Computed values

| compound | symmetry | theory | remark | formation energy [eV per atom] |
|---|---|---|---|---|
| Cu3VS2Te2 | #35 | r2SCAN+SOC | doubtful: it includes the strain energy of another functional's geometry | -0.51 |